[r2SCAN meta-GGA] amorphous InGaZnO4 (a-InGaZnO4), In atom (bonded to 4 O; to 5 O without the defect; 2.44 Å from the defect) at an O vacancy holding one H (charge +1; as H on metal; the missing O was bonded to 3 In and 1 Zn; nearest metals Zn at 1.9 Å, In at 2.0 Å, In at 2.4 Å, In at 2.4 Å and Ga at 3.5 Å) (remark: such values missed their lab check, which had only other elements; a learned potential made the glass): ¹¹⁵In quadrupolar coupling constant C_Q = 338 MHz, η_Q = 0.16